DFT results

Compound  Symmetry  Case  Theory  Remark  Result
orthorhombic YIrAl(001) surface  Pnma, orthorhombic  top layer Y, then Ir  r²SCAN  -  surface energy 1.6 J/m²
hexagonal VGe2  P6222, hexagonal  P at infinite dilution  r²SCAN  it replaces Ge  heat of solution at saturation 0.96 eV; change of volume -2.8 Å³ per solute atom
bixbyite In2O3  Ia-3  Ga on In's site next to a vacancy of In  r²SCAN  -  transition level above valence band (0/-1) 1.41 eV; transition level above valence band (-1/-3) 1.45 eV
Sr6YMn(BO3)6  P-1  -  r2SCAN+U  -  volume 12 Å³ per atom
tetragonal HfNi4P2(110) surface  P42/mnm, tetragonal  top layer a half layer of Ni, then 2 Ni and P  r²SCAN  -  work function 4.6 eV
tetragonal La2O2Te  I4/mmm, tetragonal  Te(i)  HSE06  -  transition level above valence band (+2/+1) 0.65 eV; transition level below conduction band (+2/+1) 2.12 eV; transition level above valence band (+1/0) 0.66 eV; transition level below conduction band (+1/0) 2.11 eV
sapphire (Al2O3)  -  Vac(Al)-Zn(Al) associate  HSE06  Zn_Al–v_Al(+2) can rearrange into a lower defect; Zn_Al–v_Al can rearrange into a lower defect; another spin is within 0.1 eV  net spin moment (charge +2) 6 μB
tetragonal CaCuAuSi2(001) surface  I-4m2, tetragonal  top layer Ca, then Si  r²SCAN  -  work function 2.6 eV